DFT results

According to PBEsol, NiAs-type TiS (+1.5% shear deformation between [11-20] and [1-100]) has a N(E) within ~0.2 eV of E<sub>F</sub> of 0.554 states/eV per atom, an average band velocity magnitude at E<sub>F</sub> of 2.762 10⁵ m/s, a strain energy of 0.551 meV atom⁻¹ and a τ<sub>shear</sub> of 0.942 GPa.
At the LAK level, SnTaSe<sub>2</sub> in P-6m2, #187 shows a N(E) within ~0.2 eV of E<sub>F</sub> of 0.374 states/eV per atom and an average band velocity magnitude at E<sub>F</sub> of 5.499 10⁵ m/s.
At the PBEsol level, InZr<sub>4</sub>C<sub>2</sub>Se in P-6m2, #187 shows a N(E) within ~0.2 eV of E<sub>F</sub> of 0.219 states/eV per atom, a G<sub>VRH</sub> of 101.3 GPa, a modulus of elasticity (Hill average) of 245.9 GPa, a c<sub>11</sub> of 281.7 GPa, a c<sub>12</sub> of 71.81 GPa and a c<sub>13</sub> of 80.21 GPa.
According to LDA (VWN), Rh<sub>7</sub>Ru in Fm-3m, #225 (remark: doubtful) has a N(E) within ~0.2 eV of E<sub>F</sub> of 1.284 states/eV per atom.
According to LDA, Zn<sub>2</sub>AgAu<sub>2</sub>Ca in P-3m1, #164 has a N(E) within ~0.2 eV of E<sub>F</sub> of 0.320 states/eV per atom.
At the optB88-vdW level, rock-salt InAs in Fm-3m (-3% uniaxial strain along [110]) shows a N(E) within ~0.2 eV of E<sub>F</sub> of 0.607 states/eV per atom, an average band velocity magnitude at E<sub>F</sub> of 7.836 10⁵ m/s and a σ<sub>uniaxial</sub> (tensile > 0) of -1.920 GPa.
According to LDA, Cu<sub>4</sub>CoNb in F-43m, #216 has a N(E) within ~0.2 eV of E<sub>F</sub> of 0.404 states/eV per atom.
According to r2SCAN+SOC, Ca2ScSe3 in Immm has a N(E) within ~0.2 eV of E<sub>F</sub> of 0.406 states/eV per atom.
According to r2SCAN+rVV10, PtTiGe in P-6m2, #187 has a N(E) within ~0.2 eV of E<sub>F</sub> of 0.390 states/eV per atom.
According to MS-PBEl, MnSi in Pm-3m, #221 has a N(E) within ~0.2 eV of E<sub>F</sub> of 0.954 states/eV per atom and an average band velocity magnitude at E<sub>F</sub> of 4.018 10⁵ m/s.
At the OFR2 level, Ti<sub>2</sub>ZrN in Cmmm, #65 (cell parameters taken from ZrTi<sub>2</sub>O) shows a N(E) within ~0.2 eV of E<sub>F</sub> of 0.462 states/eV per atom and an average band velocity magnitude at E<sub>F</sub> of 3.609 10⁵ m/s.
At the r²SCAN level, LiGdPtGe2 in I-4m2 shows a N(E) within ~0.2 eV of E<sub>F</sub> of 0.334 states/eV per atom, a spin polarisation in the vicinity of the Fermi level of -11.42 %, a G<sub>VRH</sub> of 56.42 GPa, a modulus of elasticity (Hill average) of 143.6 GPa, a c<sub>11</sub> of 165.1 GPa and a c<sub>12</sub> of 57.34 GPa.
According to BEEF-vdW, Nb<sub>2</sub>ScB<sub>6</sub> in P6/mmm, #191 has a N(E) within ~0.2 eV of E<sub>F</sub> of 0.219 states/eV per atom.
According to r2SCAN+SOC, SnInAgHf in Pmmm, #47 has a N(E) within ~0.2 eV of E<sub>F</sub> of 0.378 states/eV per atom and an average band velocity magnitude at E<sub>F</sub> of 6.577 10⁵ m/s.
At the PBEsol level, AlGaNSb in Pmc2<sub>1</sub>, #26 shows a N(E) within ~0.2 eV of E<sub>F</sub> of 0.206 states/eV per atom, a G<sub>VRH</sub> of 36.74 GPa, a modulus of elasticity (Hill average) of 96.75 GPa, a ν<sub>VRH</sub> of 0.317, a longitudinal sound velocity v<sub>l</sub> (polycrystalline) of 5.076 km s⁻¹ and a polycrystalline shear wave velocity of 2.629 km s⁻¹.
According to HSE06, Sn2GeSi in P3m1 (+1.5% biaxial strain in the (11-20) plane, other dimensions held) has a N(E) within ~0.2 eV of E<sub>F</sub> of 0.136 states/eV per atom.
At the PBEsol level, GaCo<sub>2</sub>Y<sub>3</sub> in P4/mmm, #123 shows a N(E) within ~0.2 eV of E<sub>F</sub> of 0.545 states/eV per atom, a G<sub>VRH</sub> of 37.26 GPa, a modulus of elasticity (Hill average) of 97.28 GPa, a c<sub>11</sub> of 140.3 GPa, a c<sub>12</sub> of 51.01 GPa and a c<sub>13</sub> of 65.17 GPa.
According to r²SCAN, IrPtMo<sub>5</sub>Nb in Pmm2, #25 has a N(E) within ~0.2 eV of E<sub>F</sub> of 1.127 states/eV per atom.
At the r2SCAN+D3(BJ) level, Ti<sub>3</sub>Zr<sub>3</sub>Te<sub>4</sub> in Amm2, #38 (remark: doubtful) shows a N(E) within ~0.2 eV of E<sub>F</sub> of 0.456 states/eV per atom.
At the LAK level, CuAuPd in I4mm, #107 (remark: doubtful: it relaxed to a cell whose proportions differ from the given one's by over 8%) shows a N(E) within ~0.2 eV of E<sub>F</sub> of 0.269 states/eV per atom and an average band velocity magnitude at E<sub>F</sub> of 9.242 10⁵ m/s.
According to r2SCAN+rVV10+SOC, GaZnRhIr in F-43m, #216 has a N(E) within ~0.2 eV of E<sub>F</sub> of 0.240 states/eV per atom and an average band velocity magnitude at E<sub>F</sub> of 9.005 10⁵ m/s.
At the PBEsol level, AgTeF<sub>6</sub> in Fm-3m, #225 (under biaxial strain of +2.4% in the (111) plane, other dimensions fixed) shows a N(E) within ~0.2 eV of E<sub>F</sub> of 0.181 states/eV per atom, a strain energy of 5.938 meV atom⁻¹ and an average in-plane stress (tensile positive) of 1.843 GPa.
According to PBEsol, PtNiNb in C2/c, #15 has a N(E) within ~0.2 eV of E<sub>F</sub> of 0.698 states/eV per atom.
At the vdW-DF3-opt1 level, NbIr2Al in Fm-3m shows a N(E) within ~0.2 eV of E<sub>F</sub> of 1.421 states/eV per atom and an average band velocity magnitude at E<sub>F</sub> of 2.317 10⁵ m/s.